When one chlorine atom captured by a single vacancy in Ag (#225) (chlorine with 12 Ag in its first coordination shell) is calculated with r2SCAN, the nearest Cl–Ag separation is 2.97 Å and the off-centre distance of chlorine from the closest ideal silver site (vacated) is 0.00 Å.